First-principles data

Compound; Symmetry; Case; Theory; Theoretical band gap Eg of an isolated single layer [eV]
CdI2-type RhTe2; -; orbitals: Rh Te; r2SCAN+rVV10; 0.00
HfSe5; Cmcm, #63; -; r2SCAN+rVV10; 0.00
stibioclaudetite (SbAsO3); P21/c, #14; -; r2SCAN+D4; 4.51